1. Ga2SnBi2 (space group I4/mmm), (101) surface, 11.2 Å film: PBEsol+D3 (remark: doubtful) average DOS within approximately ±0.2 eV of the Fermi level 0.500 states/eV per atom